At the optB88-vdW//r2SCAN+rVV10 level, the reaction O-H* + Ru(EtCp)2 → O-Ru(EtCp)* + EtCpH (Ru(EtCp)2 = bis(ethylcyclopentadienyl)ruthenium) on amorphous HfO2 with 6.7 OH per nm² (1.19 nm² cell) (remark: not checked against measurements; one patch of a glass that a learned potential made) shows a reaction energy before product desorption, relative to the separated reactants of -0.37 eV, an overall energy change of reaction from isolated reactants to isolated products of 1.08 eV, an annealed-surface reaction energy, separated reactants to separated products of 1.01 eV and a product desorption energy of 1.45 eV. According to rev-vdW-DF2//r2SCAN+rVV10, the reaction pyrrole → C4H4N* + H* (by C-H scission) on pristine Cu(111) (simulation cell cross-section 0.88 nm²) (remark: not checked against measurements) has an energy change from isolated reactants to adsorbed products, surface annealed of -0.03 eV. According to rev-vdW-DF2, CHCHCH* -> CHCHC* + H* on δ-Ni2Si(100) with Ni termination, in the b < a < c setting (remark: not checked against measurements) has a reaction energy at infinite separation of the adsorbed species of 0.21 eV. According to rev-vdW-DF2, the reaction Ti(N(CH3)2)2Cl* → Ti(N(CH3)2)Cl* + N(CH3)2* on Si-terminated C54-TiSi2(111) (remark: this method puts whole depositions too far uphill) has a reaction energy at infinite separation of the adsorbed species of -0.23 eV. At the RPBE//rev-vdW-DF2 level, SiH3SiH* decomposition to SiH3* + SiH* on an Si-terminated MnP-type RhSi(011) slab with axes labelled so that b < a < c (remark: not checked against measurements) shows a reaction energy at infinite separation of the adsorbed species of -0.42 eV. According to rev-vdW-DF2//r2SCAN+rVV10, the etch step (*O)3SiF + CF3(g) → (*O)2SiF• + *OCF3 (CF3• breaking the Si-O back bond, from the O side) on α-cristobalite SiO2(101), θ(F) = 4.9 nm⁻² (1.63 nm^2 surface supercell) (remark: not checked against measurements; other bonds change too) has a reaction energy from the separated reactants to the product of 0.74 eV. According to rev-vdW-DF2, the reaction SiH2Br* → SiH2* + Br* on Si-terminated ZrSi2(021) (axes c < a < b) (remark: not checked against measurements) has a reaction energy at infinite separation of the adsorbed species of -0.70 eV. According to RPBE//rev-vdW-DF2, SiCl3CH2CHCH2* → SiCl2CH2CHCH2* + Cl* on Co/Si-terminated CoSi(100) (remark: not checked against measurements; an adsorbed state has a lower form, perhaps behind a barrier) has a reaction energy at infinite separation of the adsorbed species of -1.03 eV. At the r2SCAN+rVV10//rev-vdW-DF2 level, the reaction Mo(cyclo[CCHCHCHCH])(Cp)* → Mo(Cp)* + cyclo[CCHCHCHCH]* on Si-terminated tetragonal MoSi2(112) (remark: this method puts whole depositions too far uphill) shows a reaction energy at infinite separation of the adsorbed species of -1.10 eV. At the rev-vdW-DF2 level, SiH2F* → SiH2* + F* on the Si-terminated NbSi2(10-12) surface (remark: not checked against measurements) shows a reaction energy at infinite separation of the adsorbed species of -0.14 eV. According to rev-vdW-DF2, the reaction step Ta(CH3O)(NH3)(ad) → Ta(CH3OH)(NH2)(ad) over ε-TaN(10-11) with nitrogen termination (remark: this method puts whole depositions too far uphill) has a reaction energy at infinite separation of the adsorbed species of 0.57 eV. At the RPBE//rev-vdW-DF2 level, the reaction HMe-amd* → Me-amd* + H* on Al/Rh-terminated RhAl(110) (HMe-amd: N,N'-dimethylacetamidine, Me-amd: N,N'-dimethylacetamidinate) (remark: not checked against measurements) shows a reaction energy at infinite separation of the adsorbed species of -0.79 eV. According to rev-vdW-DF2, the bond scission of adsorbed Mo(OH)Cl4 that gives MoOCl4* and H* on molybdenum (110) (remark: this method puts whole depositions too far uphill) has a reaction energy at infinite separation of the adsorbed species of -0.98 eV. At the rev-vdW-DF2 level, the reaction Ti(N(CH3)2)2(NH)* + H* → Ti(N(CH3)2)(NH)* + HN(CH3)2* on N/Ti-terminated TiN(100) (remark: this method puts whole depositions too far uphill) shows a reaction energy at infinite separation of the adsorbed species of 0.64 eV. According to optB88-vdW//rev-vdW-DF2, the reaction of adsorbed HI with adsorbed O to form adsorbed OH and adsorbed I on tungsten (110) (remark: not checked against measurements) has a reaction energy at infinite separation of the adsorbed species of -1.10 eV. At the rev-vdW-DF2 on r2SCAN+rVV10 geometries level, the reaction Si-O + H2O → Si-OH + H-O of one molecule with one Si-O bond in non-crystalline SiO2 with 1 mol of OH per 6 mol of Si (simulation cell Si36O75H6) (minimum from a search over such bonds) (remark: the same calculation in r2SCAN+rVV10 missed its lab check on reaction energies; the glass is a bond-switching model) shows a ΔE_r with respect to the isolated gas molecule and the empty glass host (exothermic if < 0) of -0.77 eV. According to r2SCAN+rVV10//rev-vdW-DF2, the reaction Ru(dmpd)* + O* → Ru(CH3C(CH2)CC(CH2)CH3)* + OH* on Ru(10-11) (dmpd: 2,4-dimethylpentadienyl) (remark: this method puts whole depositions too far uphill) has a reaction energy at infinite separation of the adsorbed species of 0.34 eV. At the PBE0-D3(BJ) on r2SCAN+rVV10 geometries level, the reaction Hf-O + HCl → Hf-Cl + H-O of one molecule with one Hf-O bond in amorphous HfSiO4 (at one 2.11 Å bond picked as typical, with the attacked Hf bonded to 6 O, and the leaving O to 1 Si and 2 Hf at angles of 92° and 135° to the bond) (remark: the same calculation in r2SCAN+rVV10 missed its lab check on reaction energies; a learned potential made the glass; other bonds change too; the search is unsure in glasses with a metal; the attacked bond doesn't fully break) shows a ΔE_r with respect to the isolated gas molecule and the empty glass host (exothermic if < 0) of 0.80 eV. According to r2SCAN+rVV10//rev-vdW-DF2, the dissociation of adsorbed SiI2OH into adsorbed SiI2 and adsorbed OH on the Ru/Si-terminated (110) surface of CsCl-type RuSi (remark: not checked against measurements) has a reaction energy at infinite separation of the adsorbed species of 1.43 eV. According to r2SCAN+rVV10, the reaction O-H* + butanal → O-(butanal·H)* on amorphous MoO3 with 4.1 OH per nm² (a model of molybdenum's native oxide) (1.46 nm² cell) (remark: not checked against measurements; one patch of a glass that a learned potential made) has an energy change from isolated reactants to adsorbed products, surface annealed of -1.21 eV. According to r2SCAN+rVV10, the etch step F2(g) → F (on a further H) + F (on a further Si), with the surface's Si-H parted, which frees HF (the first reaction of F2 near the Si-Si back bond of (*Si)SiF3; once the site has reacted with 2 HF) on (111) surface of silicon with one H atop every top-layer Si atom (1.15 nm^2 surface supercell) (remark: not checked against measurements) has a reaction energy from the separated reactants to the product of -6.90 eV. According to ωB97M-V//r2SCAN+rVV10, the reaction Mo(cht)(CO)2* + H2 → MoH(cht)(CO)2* + H* (with that H on an atom that held the fragment) on amorphous Si3N4 with 4.3 NH2 and 4.3 NH per nm², carrying the product of Mo(cht)(CO)3 → Mo(cht)(CO)2* + CO (1.16 nm² cell) (remark: not checked against measurements; its edge-sharing tetrahedra may be unusually reactive; one patch of a glass that a learned potential made; other bonds change too; the reference surface relaxed to a lower form; the slab has a lower form) has a reaction energy before product desorption, relative to the separated reactants of 0.54 eV. At the RPBE//rev-vdW-DF2 level, the reaction Mo(cyclo[CCHCHCHCHCH])* → Mo* + cyclo[CCHCHCHCHCH]* on Mo/N-terminated β-Mo2N(001) (remark: this method puts whole depositions too far uphill) shows a reaction energy at infinite separation of the adsorbed species of 0.61 eV. According to rev-vdW-DF2//r2SCAN+rVV10, the etch step (*Ge)2(*GeCl)GeCl → the surface without it + GeCl2(g) (GeCl2 leaving, with its neighbour's Cl; once the site has reacted with 1 Cl2) on bare Ge(100) slab with p(2×2) buckled dimer rows (1.28 nm^2 surface supercell) (remark: r2SCAN+rVV10 missed its lab check on desorption; for the first to leave a perfect terrace; other bonds change too) has a ΔE_rxn (to separated products) of 2.98 eV and a desorption energy (E_des) of the gas-phase product of 1.35 eV.